Calculated properties

a Si vacancy near the interface of SiO2 on the polar faces of 4H-SiC (model 4), 6.4 Å into the 4H-SiC from interface 2, the C face, (000-1), of 4H-SiC against SiO2, at a site bonded to 4 C by DFT-HSE06 (remark: one site in one model; shallow levels aren't counted; the defect moves or rebonds away from this site; a broken-symmetry spin state) → equilibrium defect charge at E$_{F}$ − E$_{V}$ = 0, referenced to the 4H-SiC valence band 2 e, stable charge q for a Fermi energy at the 4H-SiC conduction-band edge -3 e